{"formula": "Ga₂Al₃Sb₅", "sg": "Cm", "xc": "SevenNet-l3i5 (machine-learned potential)", "average volume per atom [Å³/atom]": 30.0}
{"formula": "InYTe2", "sg": "R3m", "case": "on the lattice of InBiTe2", "xc": "LAK", "theoretical min. direct gap [eV]": 1.493}